{"formula": "a 5-atom Mn cluster on a free monolayer of MoS2, with one top S in 16 missing", "xc": "r2SCAN+rVV10", "remark": "this method missed its lab check; reactions weren't searched for, so a lower one may exist", "energy of a surface-bond-breaking form relative to the ground-state intact form [eV]": -1.24}
{"formula": "3-atom Pt cluster on CH₃-terminated Si(111), with one CH₃ per top-layer Si atom", "xc": "r2SCAN+rVV10", "remark": "this method missed its lab check; reactions weren't searched for, so a lower one may exist", "energy of a surface-bond-breaking form relative to the ground-state intact form [eV]": -4.90}
{"formula": "supported Mo_3 cluster on the θ-TaN(0001) surface with a complete NH layer in the next N positions", "xc": "PBEsol", "remark": "an idealized termination; the same calculation in r2SCAN+rVV10 missed its lab check; reactions weren't searched for, so a lower one may exist", "energy of a surface-bond-breaking form relative to the ground-state intact form [eV]": -2.47}
{"formula": "cluster of 2 nickel atoms on a silanized, (101)-oriented α-cristobalite SiO₂ substrate with 2.4 trimethylsilyloxy and 2.4 OH groups per square nanometre", "xc": "r2SCAN+rVV10", "remark": "this method missed its lab check; reactions weren't searched for, so a lower one may exist", "energy of a surface-bond-breaking form relative to the ground-state intact form [eV]": -0.71}